First-principles data

Calculations on Ta<sub>2</sub>NbAl<sub>9</sub> (C2/m) with PET-OMat-S (machine-learned potential) yield a volume of 16.0 Å³ per atom. With GGA-PBEsol, we obtain for ZrHf<sub>2</sub>O<sub>6</sub> (C222) a volume of 24.8 Å³ per atom.